First-principles data

According to r2SCAN+rVV10, melt-quenched amorphous B22.2Si14.8O63 (remark: a learned potential made the glass) has a density (d) of 2.012 g cm⁻³, a Young's modulus of 32.5 GPa, a mean cationic coordination number ⟨CN⟩ of 3.39, a bond length (mean) of 1.485 angstrom and a formation energy of -2.71 eV/atom.

According to r²SCAN, melt-quenched amorphous Si0.296C0.352N0.352:H (46 at.% H, 2.054 g/cc) (remark: a learned potential made the glass) has a static dielectric constant of 5.55.